First-principles data

formula, symmetry, theory, result
triclinic LiTl2AgF8, "P-1, #2", r2SCAN meta-GGA, 6s-projected electron count per Tl site in the occupied bands 0.7; barycentre of the filled part of the Tl 6s band referenced to the valence band edge Ev -7.16 eV; 6p-projected electron count per Tl site in the occupied bands 0.5; barycentre of the filled part of the Tl 6p band referenced to the valence band edge Ev -5.14 eV; 4d-projected electron count per Ag site in the occupied bands 9.9; barycentre of the filled part of the Ag 4d band referenced to the valence band edge Ev -0.81 eV
cubic MnCo3C, "Pm-3m, #221", r2SCAN meta-GGA, 3d-projected electron count per Mn site in the occupied bands 5.6; occupied Mn 3d band center relative to the Fermi level -2.32 eV; 3d-projected electron count per Co site in the occupied bands 7.7; occupied Co 3d band center relative to the Fermi level -2.09 eV; 2p-projected electron count per C site in the occupied bands 3.5; occupied C 2p band center relative to the Fermi level -5.59 eV
Zr4CoIr, I422, r2SCAN meta-GGA, 4d-projected electron count per Zr site in the occupied bands 3.1; occupied Zr 4d band center relative to the Fermi level -1.83 eV; 3d-projected electron count per Co site in the occupied bands 7.8; occupied Co 3d band center relative to the Fermi level -1.97 eV; 5d-projected electron count per Ir site in the occupied bands 7.9; occupied Ir 5d band center relative to the Fermi level -3.56 eV
rhombohedral Ba2MgSbO6, "R-3m, #166", r2SCAN meta-GGA, 5p-projected electron count per Ba site in the occupied bands 5.9; occupied Ba 5p band center relative to the Fermi level -10.43 eV; 5s-projected electron count per Sb site in the occupied bands 0.6; occupied Sb 5s band center relative to the Fermi level -7.18 eV; 5p-projected electron count per Sb site in the occupied bands 1.0; occupied Sb 5p band center relative to the Fermi level -3.94 eV
CoMn2(PO4)3, P-1, r2SCAN+U, 2p-projected electron count per O site in the occupied bands 5.1; barycentre of the filled part of the O 2p band referenced to the valence band edge Ev -3.90 eV
Yb3ScO6, R-3, r2SCAN meta-GGA, 2p-projected electron count per O site in the occupied bands 4.9; barycentre of the filled part of the O 2p band referenced to the valence band edge Ev -2.45 eV
cubic Sr3CaNi, "Pm-3m, #221", r2SCAN meta-GGA, 3d-projected electron count per Ni site in the occupied bands 9.2; occupied Ni 3d band center relative to the Fermi level -1.30 eV
orthorhombic Y4CoPd3, "Pmm2, #25", r2SCAN meta-GGA, 4d-projected electron count per Y site in the occupied bands 2.0; occupied Y 4d band center relative to the Fermi level -2.03 eV; 4d-projected electron count per Pd site in the occupied bands 9.3; occupied Pd 4d band center relative to the Fermi level -3.44 eV; 3d-projected electron count per Co site in the occupied bands 7.9; occupied Co 3d band center relative to the Fermi level -1.58 eV
hexagonal Y3RuAl3Ge2, "P-62m, #189", r2SCAN meta-GGA, 4d-projected electron count per Y site in the occupied bands 2.1; occupied Y 4d band center relative to the Fermi level -2.48 eV; 4d-projected electron count per Ru site in the occupied bands 7.5; occupied Ru 4d band center relative to the Fermi level -1.99 eV; 3p-projected electron count per Al site in the occupied bands 2.1; occupied Al 3p band center relative to the Fermi level -3.12 eV
rhombohedral Sr2Mg(BO3)2, "R-3m, #166", r2SCAN meta-GGA, 2p-projected electron count per B site in the occupied bands 1.0; barycentre of the filled part of the B 2p band referenced to the valence band edge Ev -4.54 eV; 2p-projected electron count per O site in the occupied bands 5.2; barycentre of the filled part of the O 2p band referenced to the valence band edge Ev -2.79 eV
triclinic Na2Cu3Ge4O12, "P-1, #2", r2SCAN+U, 2p-projected electron count per O site in the occupied bands 5.1; barycentre of the filled part of the O 2p band referenced to the valence band edge Ev -2.96 eV
tetragonal V2ZnAl, "P4/mmm, #123", r2SCAN meta-GGA, 3d-projected electron count per V site in the occupied bands 4.1; occupied V 3d band center relative to the Fermi level -1.85 eV; 3d-projected electron count per Zn site in the occupied bands 9.9; occupied Zn 3d band center relative to the Fermi level -7.53 eV; 3p-projected electron count per Al site in the occupied bands 2.5; occupied Al 3p band center relative to the Fermi level -3.89 eV